crystal, symmetry, functional, result, measured
KCo2S2, I4/mmm, DFT-r2SCAN, density 3.98 g/cc; E_hull (compound itself excluded from the hull) 17 meV per atom; energy of cohesion 3.98 eV/atom; DOS(EF) 0.38 per eV per atom, -
dicesium manganese tetrachloride, #139, r²SCAN+U+rVV10, density 3.51 g/cc; E_hull (compound itself excluded from the hull) -3 meV per atom, -
SrZn(CO3)2, P-4n2, DFT (LDA), density 3.58 g/cc, -
Li2HfO3, C2/c, DFT-PBE, density 6.49 g/cc; E_hull (compound itself excluded from the hull) -19 meV per atom; energy of cohesion 5.93 eV/atom, "Li2HfO3 (Cc): density 6.54 g/cm³ (directly measured, not X-ray density)"
CuGaMn2Ni2, #107, DFT-r2SCAN, density 8.01 g/cc; energy of cohesion 4.01 eV/atom; DOS(EF) 0.357 per eV per atom, -
AlBBaO5Sr, #100, DFT-r2SCAN, density 5.06 g/cc; E_hull (compound itself excluded from the hull) 130 meV per atom; energy of cohesion 6.13 eV/atom, -
Mn6NiZnSn, Imm2, DFT-r2SCAN, density 7.23 g/cc; E_hull (compound itself excluded from the hull) 32 meV per atom; energy of cohesion 3.28 eV/atom; DOS(EF) 0.44 per eV per atom, -
sodium ferrite, #122, DFT-r2SCAN, density 3.46 g/cc; E_hull (compound itself excluded from the hull) 12 meV per atom; energy of cohesion 4.64 eV/atom, NaFeO2 (phase not stated): density 4.05 g/cm³
CoKO2, #122, r²SCAN+U, density 3.65 g/cc; E_hull (compound itself excluded from the hull) 18 meV per atom, "CoKO2 (tetragonal, P4/nmm): density 3.65 g/cm³ (powder, directly measured, not X-ray density)"
Fe6MnN2Pt, #123, DFT-PBE, density 9.04 g/cc; E_hull (compound itself excluded from the hull) 20 meV per atom; energy of cohesion 5.08 eV/atom; DOS(EF) 0.64 per eV per atom, -
Co2MnAl, Fm-3m, DFT-r2SCAN, density 7.31 g/cc; energy of cohesion 4.42 eV/atom; DOS(EF) 0.41 per eV per atom, -
RbMnCl3, Pm-3m, r²SCAN+U, density 3.14 g/cc; E_hull (compound itself excluded from the hull) -7 meV per atom, "RbMnCl3 (hexagonal, P63/mmc): density 3.11 g/cm³ (single crystal)"